Simulation summary

Cl-terminated Si0.5Ge0.5(100)-(2×1) with one Cl per dimer atom, etch step (*Si)2GeCl2 + HCl(g) → (*Si)GeCl3 + *SiH (HCl breaking the Ge-Si back bond; once the site has reacted with 1 HCl), Ge site with initial bond lengths Ge-Cl 2.17, 2.19 Å and Ge-Si 2.41, 2.43 Å, breaking the 2.43 Å bond, 1.22 nm² cell
functional: transition-state theory on HSE06-D3(BJ)//r2SCAN+rVV10 with a ωB97M-V cluster correction
remark: r2SCAN+rVV10 missed its lab check on barriers; includes the strain of a crowded layer; one random arrangement of the alloy
common logarithm of the rate in s⁻¹ per empty site for crossing the barrier from the gas at 1 Torr and 25 °C: -31.0
common logarithm of the rate in s⁻¹ per empty site for crossing the barrier from the gas at 1 Torr and 250 °C: -16.5
common logarithm of the rate in s⁻¹ per empty site for crossing the barrier from the gas at 1 Torr and 600 °C: -8.7
common logarithm of the rate coefficient in s⁻¹ for crossing the barrier from the adsorbed state at 25 °C: -25.1
common logarithm of the rate coefficient in s⁻¹ for crossing the barrier from the adsorbed state at 250 °C: -9.5

reaction PtCl2(CO)2* → PtCl2(CO)* + CO* on Si-terminated PtSi(011) (axes b < a < c) precovered with 15.8 Si per nm², slab area 1.58 × 10⁻¹⁴ cm² per cell
functional: RPBE//rev-vdW-DF2
remark: the surface itself rearranges; an adsorbed state may be short-lived; the search may have missed a lower arrangement of the layer; only an estimate, as no saddle converged
intrinsic activation energy of the surface step, from the adsorbed reactant: 0.37 eV

amorphous multicomponent oxide with In, Ga and Zn cations in a mole ratio of 3:1:2, Zn atom (bonded to 4 O; 2.99 Å from the defect) at interstitial H (charge -1; as a hydroxyl; nearest metals Zn at 2.6 Å, In at 2.8 Å, Ga at 2.8 Å, In at 2.8 Å and Zn at 2.9 Å)
functional: r²SCAN
remark: not checked against measurements; a learned potential made the glass; it may ionize in a larger cell; metals trap two of the electrons, and in HSE06 such forms are almost never as stable as charge +1; without the cell's charged background, about 0.2 eV higher per unit of positive charge; with the core hole its sign may differ
initial-state Zn 1s binding energy relative to the average for zinc in the defect-free film: 0.15 eV
initial-state chemical shift of the Zn 1s XPS binding energy from the same atom's defect-free value: 0.02 eV

an As dangling bond (backed by two Ga) with added SH near the interface of Al2O3 on As-terminated GaAs(001), 0.7 Å into the GaAs from interface 1, the upper As-terminated (001) face of GaAs against Al2O3
functional: HISS
remark: one site in one model; shallow levels aren't counted; a lower structure may be missing; the passivant doesn't stay bonded at the defect; the defect moves or rebonds away from this site
equilibrium defect charge state across the full band gap of GaAs: 0.00 e

IrSi [Pnma], Cu_{i} defect
functional: RPBE on r2SCAN geometries
remark: not checked against measurements
E_sol(Cu) vs. bulk Cu: 1.61 eV

amorphous Ga-Zn oxide (Ga:Zn = 2:1), Ga atom (bonded to 4 O; 3.46 Å from the defect) at an O vacancy holding one H (charge +1; as H on metal; the missing O was bonded to 2 Ga and 2 Zn; nearest metals Zn at 1.9 Å, Ga at 1.9 Å, Zn at 2.4 Å, Ga at 2.4 Å and Zn at 3.4 Å)
functional: HSE06 on r2SCAN geometries
remark: such values missed their lab check; a learned potential made the glass
C_Q(⁷¹Ga): 14.2 MHz

surface step Ta(N(CH3)2)4(NH3)* → Ta(N(CH3)2)3(NH3)* + N(CH3)2*, ε-TaN(10-11), N termination
functional: harmonic transition-state theory on r2SCAN+rVV10//rev-vdW-DF2
remark: the same calculation in rev-vdW-DF2 missed its lab check on barriers
log10 of the rate constant of the forward reaction in s⁻¹ at 200 °C: 10.0
log10 of the rate constant of the forward reaction in s⁻¹ at 300 °C: 10.7
log10 of the rate constant of the forward reaction in s⁻¹ at 400 °C: 11.2
log10 of the reverse rate coefficient in s⁻¹ per surface site at 300 °C, for unit coverages of the reacting species: -10.5

Si adatom on Rh(100)
functional: PBEsol
remark: the same calculation in r2SCAN+rVV10 missed its lab check on barriers
adatom migration barrier for hopping in the most favourable direction: 1.362 eV
activation energy for adatom exchange with a surface atom: 1.099 eV

surface reaction CHCHCHCHCH_ads → CHCHCHCHC_ads + H_ads on single-crystal Pt(111)
functional: r2SCAN+rVV10//rev-vdW-DF2
remark: not checked against measurements
surface reaction energy ΔE, each adsorbate in its own cell: -0.26 eV

monoclinic HfO2 [P21/c], Rh on Hf's site, charge +1, spin 1, about C1 symmetry, nucleus: O with 1 Rh at 1.90 Å and 2 Hf at 2.12 Å, 1.9 Å from the atom with the most spin
functional: HSE06
Np↑ − Np↓ in the atom's PAW sphere: 0.079 electrons

Hf_In defect near the interface between amorphous HfO2 and the amorphous In3GaZn2O8 beneath it, z = 1.5 Å into a-In3GaZn2O8 (z = 0 at interface 1), bonding neighbors: 5 O
functional: HSE06
remark: one site in one model
net spin magnetic moment in charge state +1: 0.00 μ_B
d_min of the Hf atom (bond to O, q = +1): 2.005 angstrom
q_IAO(Hf), charge state +1: 1.56 e

Aurivillius-phase Ta2Bi2SrO9 [Cmc21], Cu_{Bi} defect
functional: HSE06
nearest-neighbour distance dNN of Cu (neighbour: O), charge +4: 1.78 angstrom
distance of the Cu atom from the lattice site, charge +4: 1.00 angstrom
nearest-neighbour distance dNN of Cu (neighbour: O), charge +3: 1.79 angstrom
distance of the Cu atom from the lattice site, charge +3: 0.97 angstrom
nearest-neighbour distance dNN of Cu (neighbour: O), charge 0: 1.81 angstrom
distance of the Cu atom from the lattice site, charge 0: 1.21 angstrom

S monomer on the bare TiN(111) surface with Ti termination
functional: transition-state theory on rev-vdW-DF2
remark: the same calculation in r2SCAN+rVV10 missed its lab check on barriers; the program warned about an electronic state; only a scale, as the barrier is under 3 kT
per-path rate constant for hopping in the lowest-barrier direction at 400 °C: 1.3e+11 s⁻¹

Al2Pt [Fm-3m], Mn diffusing by the vacancy mechanism, replacing aluminum, with an aluminum-site vacancy as its partner
functional: RPBE on r2SCAN geometries
remark: not checked against measurements; activation energies built on it missed their lab check
barrier to long-range 3D migration: 0.87 eV
E_saddle,max (solute hops) − E_min (solute–vacancy pair): 0.63 eV

gaseous Se(OiPr)2⁻, doublet, anion of: diisopropoxoselenium
functional: ωB97X-D3(BJ)
ZPE: 5.290 eV

OH-terminated Si(111) (one OH per surface Si atom), gain peak (mostly the O-H stretch of OH bonded to Si) in the infrared difference spectrum (after less before, reacting groups only, field normal to the surface, 20 cm-1 line width) of the step O-H* + SiMe3(NMe2) → O-SiMe3* + HNMe2, computational cell 1.2 nm² in area
functional: r2SCAN+rVV10
remark: an idealized termination; the product may have lower forms
harmonic wavenumber: 3754 cm-1

tetragonal TiBaO3, Cd_{Ti} defect, growth conditions chosen to minimise the dopant's formation energy, chemical potentials of -1.42 eV (Cd) and -8.88 eV (Ti) referenced to the elements
functional: r2SCAN with HSE06 band edges
remark: the perfect host is probably unstable at 0 K; not checked against measurements
E_form at the VBM (q = 0): 2.57 eV
E_form at the VBM (q = -2): 3.42 eV
E_form (EF at midgap): 0.11 eV

rhombohedral Bi2Se3 [R-3m], Zr on Bi's site, with the pure elements as reservoirs
functional: rev-vdW-DF2 with HSE06 band edges
remark: not checked against measurements
E_form (EF at midgap): -2.80 eV
preferred defect charge q with the electron chemical potential at mid-gap: 1 e

CF3CHO* dissociation to CF3CO* + H* on I/Ir(111) with 2.9 I atoms/nm², slab area 1.03 × 10⁻¹⁴ cm² per cell
functional: rev-vdW-DF2
remark: this method missed its lab check on clean surfaces' barriers; only an estimate, as no saddle converged; the clean surface's value is doubtful
ΔETS relative to the clean surface (gas-phase reference for both): -0.13 eV

pristine W(110), surface W atom (bonded to H and 10 W; level with the adsorbate-free surface's top heavy atom; one of 2 alike) beside the adsorbed product of the step OH* → O* + H* (earlier: OH is adsorbed alone), at a coverage of 0.88/nm²
functional: RPBE ΔSCF on r2SCAN+rVV10 geometries
remark: its lab check passed, but had no case like this; the product may have lower forms
binding energy of the W 4f7/2 photoemission line (zero at the Fermi level, calibrated using one measured line): 31.15 eV
W 4f7/2 binding energy shift relative to the substrate peak: -0.24 eV

beta-Ga2O3, Hf_{Ga}–O_{i} complex, ground-state configuration in each charge state
functional: HSE06
remark: not checked against measurements
relaxation volume for q = -1, EF at the VBM: 18.4 Å³
relaxation volume for q = -1, EF at the CBM: 11.0 Å³
biaxial strain coefficient of the formation energy ((001) plane, tensile strain positive) in charge state -1, Fermi energy at the valence-band maximum: -304 meV/%
first derivative of the defect formation energy with respect to tensile strain, [100] uniaxial stress, q = -1, Fermi level pinned at the top of the valence band: -52 meV/%

hexagonal La2O3 [P-3m1], Hf_{La}–N_{O} complex, charge +1, spin 1/2, on the O site with 6 La at a mean 2.73 Å, about C1 symmetry, nucleus: O with 4 La at 2.36 to 2.48 Å, 4.88 Å from the atom with the most spin
functional: PBEsol on HSE06 geometries
remark: this charge is never the stable one
¹⁷O A_iso: -4.25 MHz
¹⁷O dipolar hyperfine coupling T (A∥ = a_iso + 2T): -3.13 MHz
¹⁷O quadrupole coupling constant: -0.66 MHz
∫(ρ↑ − ρ↓) dV over the atom's Voronoi cell: 0.020 electrons

the reaction SiHCl* → SiH* + Cl* on Co/Si-terminated CoSi2(110)
functional: r2SCAN+rVV10//rev-vdW-DF2
remark: not checked against measurements
surface reaction energy ΔE, each adsorbate in its own cell: -0.63 eV

alpha-cristobalite SiO2 (101) surface, single silanol coverage 4.9 /nm², reaction O-Zr(NMe2)3* + OH → O-Zr(NMe2)2(NMeCH2)* + H2O (hydrogen abstraction by a radical; following O-H* + Zr(NMe2)4 → O-Zr(NMe2)3* + HNMe2; the grafted Zr is bonded to one O and one OH of the surface), slab model with a 1.63 nm² lateral cell
functional: rev-vdW-DF2//r2SCAN+rVV10
remark: not checked against measurements; the starting surface has a lower form
reaction energy from separated reactants to separated products: -1.55 eV
energy change from separated reactants to products still adsorbed on the surface: -1.75 eV
E_des of the gaseous product: 0.19 eV

amorphous Ga-Zn oxide (Ga:Zn = 5:1), O atom (bonded to 3 Ga and 1 Zn; to 2 Ga and 2 Zn without the defect; 3.26 Å from the defect) at interstitial H (charge -1; as a hydroxyl; nearest metals Ga at 2.3 Å, Ga at 2.4 Å, Ga at 2.4 Å, Zn at 2.7 Å and Ga at 3.1 Å)
functional: HSE06 on r2SCAN geometries
remark: such values missed their lab check; a learned potential made the glass; metals trap two of the electrons; includes a lasting rearrangement of the glass
oxygen-17 quadrupolar coupling C_Q: -3.80 MHz

a-Ga-Zn-O (cation ratio Ga:Zn = 1:1), O atom (bonded to 2 Ga and 2 Zn at 1.88 to 2.06 Å), pristine, quenched model 3
functional: r²SCAN
remark: such values missed their lab check; a learned potential made the glass; the sign means little, as η is near 1
oxygen-17 quadrupolar coupling C_Q: 3.16 MHz
asymmetry ηQ of the quadrupole coupling tensor: 0.90

gas-phase ligand exchange Ta((CH3)3CN)(N(CH3)2)3 + AlH(CH3)2 → TaH((CH3)3CN)(N(CH3)2)2 + Al(N(CH3)2)(CH3)2
functional: PBE0-D3(BJ)//ωB97X-D3(BJ)
remark: not checked against measurements
ΔrH(298 K): -3.6 kJ mol⁻¹

amorphous In-Zn oxide (In:Zn = 1:3), O atom (bonded to 1 In and 3 Zn; to 1 In and 2 Zn without the defect; 2.72 Å from the defect) at an O vacancy (charge 0; the missing O was bonded to 4 Zn; nearest metals Zn at 1.2 Å, Zn at 1.5 Å, Zn at 2.6 Å, Zn at 3.0 Å and Zn at 3.0 Å)
functional: r²SCAN
remark: not checked against measurements; a learned potential made the glass; it may ionize in a larger cell; includes a lasting rearrangement of the glass; with the core hole its sign may differ
initial-state O 1s binding energy relative to the average for oxygen in the defect-free film: 0.33 eV
initial-state chemical shift of the O 1s XPS binding energy from the same atom's defect-free value: 0.48 eV

a-InGaZnO4 obtained at a quenching rate of 270 K ps⁻¹, H atom (neighbours In at 1.79 Å (which has 5 O), Zn at 1.96 Å (3 O); nearest O at 2.50 and 2.74 Å) at an O vacancy holding one H (charge 0; as H on metal; the missing O was bonded to 2 In and 1 Ga; nearest metals Ga at 1.9 Å, In at 2.3 Å, Zn at 2.7 Å, In at 2.7 Å and In at 3.6 Å)
functional: r²SCAN
remark: a learned potential made the glass; it may ionize in a larger cell; this form is never the stable one in HSE06
s-channel spin population in the atom's projector augmented-wave sphere: 0.013 electrons

K on Ir's site in amorphous Ir45Ta55, mean over sites
functional: r²SCAN
remark: not checked against measurements; a learned potential made the glass; only 2 sites gave a value
substitutional energy with respect to bulk potassium and bulk iridium: 6.72 eV

alpha-Al2O3, Os_{Al} defect, charge +3, spin 1, about C1 symmetry, nucleus: Os with 6 O at 1.83 to 1.96 Å, part of the defect and with the most spin
functional: HSE06
remark: transition-metal guests' couplings missed their lab check; much of the isotropic part may be the PAW potential's error; the PAW potential made test molecules' isotropic parts too large; the orbital term is left out, and may be large; the isotropic part lacks core polarization; in a test radical the isotropic part was over 25% off the all-electron value
principal value of A(¹⁸⁹Os) with the smallest absolute value: -256 MHz
osmium-189 hyperfine tensor eigenvalue with the second-largest absolute value: -350 MHz
¹⁸⁹Os HFC tensor eigenvalue with the largest absolute value: -381 MHz

short-circuited W(110)/ZrO2(001)/W(110) capacitor with a polar Pca2_1 film, 8 cation planes thick, bcc W strained to fit the film, abrupt single-domain model, polarization counted from cubic fluorite, with 1 O removed for each outermost cation at its top interface, at the bottom electrode
functional: TASK on r2SCAN+rVV10 geometries
remark: the same calculation in r2SCAN+rVV10 missed its lab check; includes any change in the interface's bonding
change in electron barrier height on polarisation reversal (pointing away from the electrode minus towards it): -0.60 eV